Q: What does r²SCAN-L give for the (11-20) surface of NaAcTe2 [R-3m] (9.4 Å film) (remark: doubtful: it includes the strain energy of another functional's geometry)?
A: The specific surface energy is 0.6 J m⁻².

Task: estimate the BEEF-vdW result for the (111) surface of Ti6Sn2O [Fm-3m, #225] (14.3 Å slab) (remark: doubtful: it includes the strain energy of another functional's geometry).
Answer: specific surface energy 1.6 J m⁻²

Q: What does MACE-MPA-0+D3(BJ) (machine-learned potential) give for the (001) surface of KLiCu2Cl4 [I222] (4.0 Å film)?
A: The specific surface energy is 0.2 J m⁻².

Q: What does PET-MAD-S 1.6 (machine-learned potential) give for the (001) surface of Ga2Al [P4/mmm, #123] (6.1 Å slab)?
A: The specific surface energy is 0.7 J m⁻².

Q: What does MACE-MPA-0+D3(BJ) (machine-learned potential) give for the (110) surface of Rb2TeSe2 [Cmc21, #36] (19.0 Å slab)?
A: The specific surface energy is 0.3 J m⁻².

Q: What does PET-OMAD-S (machine-learned potential) give for the (100) surface of ordered Cd0.5Hg0.5S0.5Se0.5 [Pmn21, #31] (10.6 Å slab)?
A: The specific surface energy is 0.2 J m⁻².

Task: estimate the HSEsol result for the (10-10) surface of Zr6Ga2Al [P-62m, #189] (6.5 Å slab) (remark: doubtful: it includes the strain energy of another functional's geometry).
Answer: specific surface energy 2.2 J m⁻²

Task: estimate the MS-B86bl result for the (100) surface of SrCuGa2Al [I-4m2, #119] (4.2 Å slab) (remark: doubtful: it includes the strain energy of another functional's geometry).
Answer: specific surface energy 0.9 J m⁻²

Q: What does hybrid DFT (HSE06) give for the (010) surface of Mg8Au3Sn2 [Cmmm, #65] (13.7 Å slab) (remark: doubtful: it includes the strain energy of another functional's geometry)?
A: The specific surface energy is 0.8 J m⁻².

Q: What does hybrid DFT (HSE06) give for the (11-20) surface of ScAu2AgGa2 [P-3m1, #164] (8.9 Å slab) (remark: doubtful: it includes the strain energy of another functional's geometry)?
A: The specific surface energy is 1.1 J m⁻².

Task: estimate the BEEF-vdW result for the (10-10) surface of Na3Ba3AsSb2 [P-62m, #189] (21.6 Å slab) (remark: doubtful: it includes the strain energy of another functional's geometry).
Answer: specific surface energy 0.6 J m⁻²

Task: estimate the BLYP result for the (110) surface of K3CrH6 [Fm-3m, #225] (11.9 Å slab) (remark: doubtful: it includes the strain energy of another functional's geometry).
Answer: specific surface energy 0.3 J m⁻²

Q: What does DFT-PBEsol give for the (100) surface of TlCuBiCl6 [C2, #5] (3.5 Å slab)?
A: The specific surface energy is 0.2 J m⁻².

Q: What does hybrid DFT (HSE06) give for the (001) surface of V2MoO6 [P42/mnm, #136] (8.2 Å slab) (remark: doubtful: it includes the strain energy of another functional's geometry)?
A: The specific surface energy is 1.0 J m⁻².

Q: What does SOGGA give for the (101) surface of Cu2ZnCl4 [I-42m, #121] (9.5 Å slab) (remark: doubtful: it includes the strain energy of another functional's geometry)?
A: The specific surface energy is 0.1 J m⁻².

Task: estimate the DFT-PBEsol result for the (11-20) surface of Ba2Au2SnAs [P-6m2] (6.9 Å film).
Answer: specific surface energy 0.7 J m⁻²

Task: estimate the DFT (r2SCAN) result for the (001) surface of LiO2 [Pbca] (7.4 Å film).
Answer: specific surface energy 0.4 J m⁻²

Q: What does hybrid DFT (HSE06) give for the (110) surface of Mn4FePtNi4 [P4mm, #99] (8.2 Å slab) (remark: doubtful: it includes the strain energy of another functional's geometry)?
A: The specific surface energy is 1.8 J m⁻².

Task: estimate the PET-OMat-S (machine-learned potential) result for the (101) surface of Ca2Rh [I4/mcm, #140] (9.2 Å slab).
Answer: specific surface energy 0.6 J m⁻²

Q: What does MACE-MPA-0 (machine-learned potential) give for the (100) surface of VMnGa [I4mm, #107] (11.8 Å slab)?
A: The specific surface energy is 2.2 J m⁻².

Q: What does MACE-MPA-0 (machine-learned potential) give for the (100) surface of Ti3TaW4 [Cmm2, #35] (7.9 Å slab)?
A: The specific surface energy is 2.7 J m⁻².

Q: What does DFT-PBEsol give for the (110) surface of zinc blende copper iodide (8.4 Å slab)?
A: The specific surface energy is 0.2 J m⁻².

Q: What does r²SCAN+rVV10 give for the (100) surface of Cu2AlBS4 [I-4] (7.6 Å film)?
A: The specific surface energy is 1.4 J m⁻².

Task: estimate the SevenNet-0 (machine-learned potential) result for the (010) surface of InGaB2As4 [P1] (9.2 Å film).
Answer: specific surface energy 0.4 J m⁻²